Ca$_{3}$Na$_{6}$O$_{12}$U$_{2}$ in C2, no. 5 was studied in r²SCAN, where its ΔE$_{f}$ equals -2.78 eV/atom. V2H in C2/m was studied in r²SCAN, where its density ρ equals 6.00 g/cm3, its signed distance to the hull of all other phases (positive above) equals 9 meV per atom, its cohesive energy E$_{c}$ equals 4.07 eV/atom and its N(E$_{F}$) equals 0.71 per eV per atom. the ordered Ge$_{0.125}$Si$_{0.875}$ (11$\bar{2}$0) surface in R3m, no. 160 was studied in r²SCAN, where its surface formation energy equals 1.67 J/m^2. Within r2SCAN+rVV10, the Sr$_{2}$P$_{4}$O$_{12}$·6H$_{2}$O (010) surface in P$\bar{1}$, no. 2 is found to have a surface formation energy of 0.38 J/m^2. Within r2SCAN+U, F$_{2}$FeLiO in C2/c, no. 15 is found to have a ΔE$_{f}$ of -2.50 eV/atom. Within r2SCAN+rVV10, CrSe$_{3}$Tb in Pnma, no. 62 (remark: 4f moments left out) is found to have a maximum local moment m$_{max}$ of 2.85 Bohr magnetons, a magnetization of 0.00 T and a ferromagnetic stabilization energy relative to the lowest competing magnetic order of -26 meV per magnetic atom. LiSi2O4(OH) in C2/m was studied in r²SCAN, where its magnetization M equals 0.00 μ_B/atom. HfGeO$_{4}$ (hafnium germanate) in I4$_{1}$/a, no. 88 was studied in r2SCANh, where its theoretical VBM–CBM gap equals 6.03 eV. S$_{2}$SeZn$_{3}$ in Cc, no. 9 was studied in r²SCAN, where its density ρ equals 4.56 g/cm3, its signed distance to the hull of all other phases (positive above) equals 6 meV per atom and its cohesive energy E$_{c}$ equals 3.07 eV/atom. Within r²SCAN, AlH$_{8}$Li$_{5}$ in Cmmm, no. 65 is found to have a bulk modulus K of 30 GPa. Within r²SCAN, Ag2InAlSe4 in I-4 is found to have a mean sound velocity (Debye average) of 1.90 km/s, a maximum sound velocity over all directions of 3.95 km/s, a minimum sound velocity over all directions of 1.31 km/s, a polycrystalline acoustic impedance of 19.9 MRayl and a minimum lattice thermal conductivity at 300 K (Cahill model) of 0.43 W/m-K. BaBr$_{6}$Sr$_{2}$ in P$\bar{3}$1m, no. 162 was studied in r²SCAN, where its magnetization M equals 0.00 μ_B/atom. Within PBEsol+DMFT at 600 K with U = 6 eV and a fixed double counting, paramagnetic, Ga$_{5}$MnV in Cmmm, no. 65 (u: 6.0, double counting: fixed, bands: pbesol, kelvin: 600) is found to have a band gap of the paramagnetic state from DMFT of 0.0 eV, a largest PM-state long-lived site magnetic moment along one axis calculated with DMFT of 2.37 Bohr magnetons and a max. local √⟨m_z²⟩ (DMFT) of 2.89 Bohr magnetons. the COTi$_{3}$ (101) surface in C2/c, no. 15 was studied in r²SCAN, where its surface formation energy equals 1.70 J/m^2. Within r²SCAN, BaCd in Pm-3m is found to have a modulus of rigidity of 14 GPa and a Young modulus of 34 GPa. Within r²SCAN, Cu$_{6}$SiZn in Fm$\bar{3}$m, no. 225 is found to have a magnetization M of 0.00 μ_B/atom.